{"formula": "tetragonal Cr3Ru", "sg": "P4/mmm", "case": "Cu substituting for Cr (Cu(Cr)) (13-fold site), on 1 of 24 sublattice sites", "xc": "DFT-PBEsol", "DOS within ~0.4 eV of E_F [states/eV per atom]": 1.064, "electron spin polarization in an energy window around E_F [%]": 7.10, "net spin magnetization integrated over the cell [μ_B]": 3.024, "highest spin magnetic moment among all atomic sites [μ_B]": 0.394}
{"formula": "Heusler MnCo2Ge", "case": "As substituting for Mn (As(Mn)), 25% As doping", "xc": "DFT (LDA)", "DOS within ~0.4 eV of E_F [states/eV per atom]": 0.692, "electron spin polarization in an energy window around E_F [%]": -14.07, "net spin magnetization integrated over the cell [μ_B]": 17.53, "highest spin magnetic moment among all atomic sites [μ_B]": 3.041}
{"formula": "Ti2ZnAl", "sg": "P4/mmm", "xc": "DFT (LDA)", "DOS within ~0.4 eV of E_F [states/eV per atom]": 0.954}
{"formula": "Sc4HfN4", "sg": "R-3m", "xc": "DFT-r2SCAN", "DOS within ~0.4 eV of E_F [states/eV per atom]": 0.351}
{"formula": "orthorhombic Sr4TiCoO8", "sg": "Cmmm", "xc": "DFT-PBEsol", "remark": "doubtful: the average over energy may be far from the value at the Fermi level itself, and can even change the other way", "DOS within ~0.4 eV of E_F [states/eV per atom]": 0.328}
{"formula": "Bi2Te3-type In2Te3", "case": "Sb substituting for In (Sb(In)), on 1 of 14 sublattice sites", "xc": "r2SCAN+D3(BJ)", "remark": "doubtful: the cells may differ in a second way, such as a distortion that only some of them made, so their differences needn't come from the stated change", "DOS within ~0.4 eV of E_F [states/eV per atom]": 0.121}
{"formula": "monoclinic Mg2Ir3Zn6", "sg": "C2/m", "case": "neutral Ir vacancy (V(Ir)) (next to 1 Ir, 3 Mg and 8 Zn), 33-site supercell", "xc": "DFT (LDA)", "DOS within ~0.4 eV of E_F [states/eV per atom]": 0.378}
{"formula": "hexagonal Y10Sn3As3", "sg": "P-62m", "case": "neutral O interstitial defect (O(i)), 32-site supercell", "xc": "SOGGA11", "DOS within ~0.4 eV of E_F [states/eV per atom]": 0.691}
{"formula": "cubic FeAl", "sg": "Pm-3m", "case": "W substituting for Al (W(Al)), on 1 of 16 sublattice sites", "xc": "DFT-r2SCAN", "remark": "doubtful: the cells may be in different spin or electronic states, so their differences needn't come from the stated change", "DOS within ~0.4 eV of E_F [states/eV per atom]": 0.723, "electron spin polarization in an energy window around E_F [%]": -36.79, "net spin magnetization integrated over the cell [μ_B]": 6.797, "highest spin magnetic moment among all atomic sites [μ_B]": 1.726}
{"formula": "Zr2N2Te", "sg": "P-3m1", "xc": "DFT-r2SCAN", "DOS within ~0.4 eV of E_F [states/eV per atom]": 0.106}
{"formula": "β-Cr2N", "sg": "P-31m", "case": "As substituting for N (site 1 of 2), 11.1% As", "xc": "DFT-HSE06", "DOS within ~0.4 eV of E_F [states/eV per atom]": 0.408}
{"formula": "monoclinic Zr3Ta5C8", "sg": "C2/m", "case": "neutral C vacancy (V(C)) (site 3 of 4), 48-site supercell", "xc": "DFT-HSE06", "DOS within ~0.4 eV of E_F [states/eV per atom]": 0.204}